DFT results

TiN(100) with I in place of one Ti atom 4.2 Å below the surface by rev-vdW-DF2 (remark: this method missed its lab check on pure metals) -> substitution energy (I taken from gaseous HI minus ½ H2, Ti returned to solid Ti) 11.44 eV
Mg in place of one Ni atom 1.4 Å below the Al-terminated NiAl(100) surface by BEEF-vdW on rescaled rev-vdW-DF2 geometries (remark: the same calculation in rev-vdW-DF2 missed its lab check on pure metals; the clean slab may be magnetic) -> substitution energy (Mg taken from solid Mg, Ni returned to ferromagnetic solid Ni) 1.88 eV